WS3 (P4/nmm), at 4 GPa by GFN1-xTB (tight binding) -> relative enthalpy ΔH vs. the P6/mmm polymorph -61.17 meV per atom
Ti (Fm-3m), at 2 GPa by PET-MAD-S 1.6 (machine-learned potential) -> relative enthalpy ΔH vs. the P6/mmm polymorph 92.34 meV per atom